DFT results

As measured, CdO (monteponite, Fm-3m) has a bulk modulus of 148 GPa (298 K, isothermal, K' fixed at 4). PET-OMat-S+D3(BJ) (machine-learned potential) gives cadmium oxide (F-43m, cubic) a bulk modulus B of 97 GPa.
PBEsol predicts that ordered Si0.5Ge0.5 (P-6m2, hexagonal) has a bulk modulus B of 82 GPa.
PET-OMat-S (machine-learned potential) predicts that Ni3Sn2Sb2 (C2/m, monoclinic) has a bulk modulus B of 95 GPa.
PBE gives ScGaSi2O7 (C2, monoclinic) a bulk modulus B of 160 GPa.